Calculated properties

formula	space group	theory	result
Na₂HfF₆	R3, rhombohedral	an optimally tuned hybrid (PBE-based, with a spin-orbit correction)	calculated excess of the least direct gap over the band gap, by the optimally tuned hybrid 0.00 eV
delafossite CuGaO₂	R3̄m, rhombohedral	an optimally tuned hybrid (PBE-based, with a spin-orbit correction)	calculated excess of the least direct gap over the band gap, by the optimally tuned hybrid 1.36 eV
cubic K₂SiF₆	-	an optimally tuned hybrid (PBE-based)	calculated excess of the least direct gap over the band gap, by the optimally tuned hybrid 0.00 eV; tuned share of exact exchange at short range 49.7 %; spread of the Wannier function that it's tuned on 3.37 Å²
BaCdS₂	Pnma, orthorhombic	an optimally tuned hybrid (PBE-based, with a spin-orbit correction)	calculated excess of the least direct gap over the band gap, by the optimally tuned hybrid 0.00 eV
Hf2SnO6	Pca21	an optimally tuned hybrid (PBE-based, with a spin-orbit correction)	calculated excess of the least direct gap over the band gap, by the optimally tuned hybrid 0.02 eV
layered perovskite K₂MgF₄	-	an optimally tuned hybrid (PBE-based)	calculated excess of the least direct gap over the band gap, by the optimally tuned hybrid 0.16 eV; tuned share of exact exchange at short range 46.2 %; spread of the Wannier function that it's tuned on 0.68 Å²
K₄BeP₂	R3̄m, rhombohedral	an optimally tuned hybrid (PBE-based)	calculated excess of the least direct gap over the band gap, by the optimally tuned hybrid 0.04 eV; tuned share of exact exchange at short range 28.9 %; spread of the Wannier function that it's tuned on 3.03 Å²
AlTaP2N6	C2/c	an optimally tuned hybrid (PBE-based, with a spin-orbit correction)	calculated excess of the least direct gap over the band gap, by the optimally tuned hybrid 0.00 eV
tausonite (SrTiO₃)	-	an optimally tuned hybrid (PBE-based, with a spin-orbit correction)	calculated excess of the least direct gap over the band gap, by the optimally tuned hybrid 0.34 eV
SrCa2MoO6	R3	an optimally tuned hybrid (PBE-based, with a spin-orbit correction)	calculated excess of the least direct gap over the band gap, by the optimally tuned hybrid 0.02 eV
Sr₂ZnO₂Cl₂	I4/mmm, tetragonal	an optimally tuned hybrid (PBE-based, with a spin-orbit correction)	calculated excess of the least direct gap over the band gap, by the optimally tuned hybrid 1.76 eV
NaScSe₂	R3̄m, rhombohedral	an optimally tuned hybrid (PBE-based, with a spin-orbit correction)	calculated excess of the least direct gap over the band gap, by the optimally tuned hybrid 0.90 eV
defect chalcopyrite HgGa₂Se₄	-	an optimally tuned hybrid (PBE-based, with a spin-orbit correction)	calculated excess of the least direct gap over the band gap, by the optimally tuned hybrid 0.00 eV
MgZnBe₄N₄	R3m, rhombohedral	an optimally tuned hybrid (PBE-based, with a spin-orbit correction)	calculated excess of the least direct gap over the band gap, by the optimally tuned hybrid 0.65 eV
SrAg₂SiS₄	I4̄2m, tetragonal	an optimally tuned hybrid (PBE-based, with a spin-orbit correction)	calculated excess of the least direct gap over the band gap, by the optimally tuned hybrid 0.59 eV
TlBi₂O₄I	P4/mmm, tetragonal	an optimally tuned hybrid (PBE-based, with a spin-orbit correction)	calculated excess of the least direct gap over the band gap, by the optimally tuned hybrid 0.28 eV
orthorhombic BaCu₂S₂	-	an optimally tuned hybrid (PBE-based, with a spin-orbit correction)	calculated excess of the least direct gap over the band gap, by the optimally tuned hybrid 0.01 eV
RbCdBr₃	Pnma, orthorhombic	an optimally tuned hybrid (PBE-based, with a spin-orbit correction)	calculated excess of the least direct gap over the band gap, by the optimally tuned hybrid 0.07 eV
NaLiSi₃O₇	C222₁, orthorhombic	an optimally tuned hybrid (PBE-based)	calculated excess of the least direct gap over the band gap, by the optimally tuned hybrid 0.06 eV; tuned share of exact exchange at short range 38.0 %; spread of the Wannier function that it's tuned on 1.05 Å²
Sr(IO₃)₂	P3̄, trigonal	an optimally tuned hybrid (PBE-based, with a spin-orbit correction)	calculated excess of the least direct gap over the band gap, by the optimally tuned hybrid 0.45 eV
LiTlBaMgF₆	F4̄3m, cubic	an optimally tuned hybrid (PBE-based, with a spin-orbit correction)	calculated excess of the least direct gap over the band gap, by the optimally tuned hybrid 0.22 eV
Cs₃V₂O₅F₄	P1, triclinic	an optimally tuned hybrid (PBE-based, with a spin-orbit correction)	calculated excess of the least direct gap over the band gap, by the optimally tuned hybrid 0.00 eV
ZnIn2Se4	I-4	an optimally tuned hybrid (PBE-based, with a spin-orbit correction)	calculated excess of the least direct gap over the band gap, by the optimally tuned hybrid 0.00 eV
TlAuF₄	P4/mbm, tetragonal	an optimally tuned hybrid (PBE-based, with a spin-orbit correction)	calculated excess of the least direct gap over the band gap, by the optimally tuned hybrid 0.17 eV
LiBaAs	P6₃/mmc, hexagonal	an optimally tuned hybrid (PBE-based, with a spin-orbit correction)	calculated excess of the least direct gap over the band gap, by the optimally tuned hybrid 0.00 eV
BeCO₃	P3₁21, trigonal	an optimally tuned hybrid (PBE-based)	calculated excess of the least direct gap over the band gap, by the optimally tuned hybrid 0.15 eV; tuned share of exact exchange at short range 37.5 %; spread of the Wannier function that it's tuned on 2.00 Å²
Tl₃BaCl₅	P4/nmm, tetragonal	an optimally tuned hybrid (PBE-based, with a spin-orbit correction)	calculated excess of the least direct gap over the band gap, by the optimally tuned hybrid 0.03 eV
IrSBr₅	P1̄, triclinic	an optimally tuned hybrid (PBE-based, with a spin-orbit correction)	calculated excess of the least direct gap over the band gap, by the optimally tuned hybrid 0.06 eV
KSi₂N₃	C2/c, monoclinic	an optimally tuned hybrid (PBE-based)	calculated excess of the least direct gap over the band gap, by the optimally tuned hybrid 0.09 eV; tuned share of exact exchange at short range 28.9 %; spread of the Wannier function that it's tuned on 1.46 Å²
Ac₂TeSeF₂	P4/nmm, tetragonal	an optimally tuned hybrid (PBE-based, with a spin-orbit correction)	calculated excess of the least direct gap over the band gap, by the optimally tuned hybrid 0.00 eV
Rb₂WNF₅	I4mm, tetragonal	an optimally tuned hybrid (PBE-based, with a spin-orbit correction)	calculated excess of the least direct gap over the band gap, by the optimally tuned hybrid 0.09 eV
Na2SiN2	Ibam	an optimally tuned hybrid (PBE-based)	calculated excess of the least direct gap over the band gap, by the optimally tuned hybrid 0.34 eV; tuned share of exact exchange at short range 27.4 %; spread of the Wannier function that it's tuned on 1.42 Å²